Computed values

[r2SCAN meta-GGA] Ta3Nb4Pd [Pmmm]: 5d orbital population per Ta atom (occupied states) = 4.0, occupied Ta 5d band center relative to the Fermi level = -1.78 eV, 4d orbital population per Nb atom (occupied states) = 4.3, occupied Nb 4d band center relative to the Fermi level = -1.94 eV, 4d orbital population per Pd atom (occupied states) = 9.1, occupied Pd 4d band center relative to the Fermi level = -4.03 eV
[r2SCAN shifted to the HSE06 gap] Cs2Ac2PuO6 [C2/m, #12]: long-wavelength index of refraction = 1.80, clamped-ion dielectric permittivity ε(∞) = 3.25, real refractive index (589 nm) = 1.83, zero-frequency electronic birefringence Δn(0) = 0.096, birefringence at 589 nm = 0.105, V_d = 38
[r2SCAN meta-GGA] Y3Zr4 [P63/m, #176]: bulk modulus B = 64 GPa
[r2SCAN meta-GGA] Sb2O(SO4)(TeO3) [P-1]: formation energy per atom = -1.36 eV atom⁻¹
[r2SCAN meta-GGA] Mg2Pd3Zn4 [C2/m]: ε_2^inter(3 eV) = 9.4, ε_2^inter(5 eV) = 5.9
[r2SCAN meta-GGA] Co2Pd6Cu [P-6m2, #187]: calculated E_g = 0.00 eV
[r2SCAN+U+rVV10] CuFeBr2Cl2 [C2, #5]: distance between the nearest iron and chlorine atoms = 2.23 Å, distance between the nearest copper and chlorine atoms = 2.28 Å, distance between the nearest iron and bromine atoms = 2.37 Å
[r2SCAN meta-GGA] Y2Ir5InSi2 [P4/mbm, #127], 193Ir Mössbauer effect: average isomer shift relative to Ir metal = -0.25 mm/s
[r2SCAN meta-GGA] BaAl3Si [I4mm, #107]: maximum ρλ over the transport axes = 40.6 ×10⁻¹⁶ Ω m²
[r2SCAN meta-GGA] LaIr2SnSb [P4/nmm]: 5s orbital population per Sn atom (occupied states) = 1.3, occupied Sn 5s band center relative to the Fermi level = -8.24 eV, 5p orbital population per Sn atom (occupied states) = 2.7, occupied Sn 5p band center relative to the Fermi level = -3.53 eV, 5s orbital population per Sb atom (occupied states) = 1.5, occupied Sb 5s band center relative to the Fermi level = -10.52 eV
[r2SCAN meta-GGA] Sr3Pd4Sn2As2 [P-3m1, #164]: formation energy per atom = -0.83 eV atom⁻¹
[r2SCAN meta-GGA] SrPb3 [Pm-3m, #221]: electric field gradient (EFG) V_zz at strontium nuclei = 0.06 ×10²¹ V/m², (V_xx − V_yy)/V_zz at the Sr site = 0.00, absolute value of eQV_zz/h at the strontium nucleus = 0.418 MHz, position of the highest-frequency peak in the strontium NQR spectrum = 0.070 MHz, electric field gradient (EFG) V_zz at lead nuclei = 29.7 ×10²¹ V/m², (V_xx − V_yy)/V_zz at the Pb site = 0.00